Calculated properties

r2SCAN predicts that the Shockley partial of 90° character in zinc selenide (ZnSe) in F-43m, #216 (Burgers vector 1/6⟨112⟩, line along ⟨110⟩, glide plane (111), core structure: glide set, unreconstructed, dipole array with cores 19 Å apart) (remark: the same calculation in HSE06 missed its lab check) has a highest filled level above the bulk valence band (over both cores, with a bulk gap of 1.88 eV) of 1.35 eV and a lowest empty level above the bulk valence band (over both cores, with a bulk gap of 1.88 eV) of 1.60 eV.